Simulation summary

Q: What does SevenNet-0 (machine-learned potential) give for CsVCl6 in C2/m?
A: The elastic Debye temperature θ_D is 96.15 K.

Q: What does PBEsol give for Mg5Ag6Ga in Immm?
A: The elastic Debye temperature θ_D is 268.0 K.

Q: What does PBEsol give for SrZnOTe in P63mc?
A: The elastic Debye temperature θ_D is 254.0 K.

Q: What does PET-OMAD-S (machine-learned potential) give for Ti5Ir in Cmmm?
A: The elastic Debye temperature θ_D is 296.3 K.

Task: estimate the PBEsol result for LiScNbCoCu2Al3 in Pm.
Answer: elastic Debye temperature θ_D 375.1 K

Task: estimate the PBEsol result for MnZr3O in Cmcm.
Answer: elastic Debye temperature θ_D 456.4 K

Q: What does PET-MAD-S 1.6 (machine-learned potential) give for HgCu5 in Amm2?
A: The elastic Debye temperature θ_D is 228.6 K.

Q: What does r²SCAN give for HfMo5 in Cmmm?
A: The elastic Debye temperature θ_D is 401.8 K.

Task: estimate the HSE06 result for NbGa in Pnma.
Answer: elastic Debye temperature θ_D 449.2 K

Q: What does r²SCAN give for Sc2SbSe in R-3m (on the lattice of Sc2SbTe)?
A: The elastic Debye temperature θ_D is 299.1 K.

Q: What does PET-OMat-S (machine-learned potential) give for Mn2NiAu3 in Cmmm?
A: The elastic Debye temperature θ_D is 234.7 K.

Q: What does LDA give for Li7Al in P-1?
A: The elastic Debye temperature θ_D is 492.1 K.

Task: estimate the PBEsol result for CdZrN2 in P3m1.
Answer: elastic Debye temperature θ_D 403.0 K

Q: What does PBEsol give for Pt2PbSn in Fdd2?
A: The elastic Debye temperature θ_D is 202.9 K.

Q: What does r²SCAN give for Li7Cu in Cmmm (on the lattice of Ag7Cu)?
A: The elastic Debye temperature θ_D is 274.9 K.

Q: What does PBEsol give for Hf2ZrSiSe8 in P-42m?
A: The elastic Debye temperature θ_D is 206.1 K.

Q: What does EAM (force field) give for FePt6Ag in I4/mmm?
A: The elastic Debye temperature θ_D is 275.2 K.

Task: estimate the PBEsol result for stannite Cu2CdSiTe4.
Answer: elastic Debye temperature θ_D 218.1 K

Task: estimate the PBEsol result for La2NiGaO6 in C2/m (spins ferromagnetic).
Answer: elastic Debye temperature θ_D 379.1 K

Q: What does MACE-MPA-0 (machine-learned potential) give for TaCu5 in C2/m?
A: The elastic Debye temperature θ_D is 271.2 K.

Q: What does r²SCAN give for Lu2ZnSi2 in Immm?
A: The elastic Debye temperature θ_D is 346.4 K.

Task: estimate the PBEsol result for BaAl2Ti2O8 in P-3.
Answer: elastic Debye temperature θ_D 385.5 K

Q: What does vdW-DF2 give for SrCdO2 in P4/mmm?
A: The elastic Debye temperature θ_D is 385.5 K.

Task: estimate the PBEsol result for Ti3VSiC2 in Cmcm.
Answer: elastic Debye temperature θ_D 739.5 K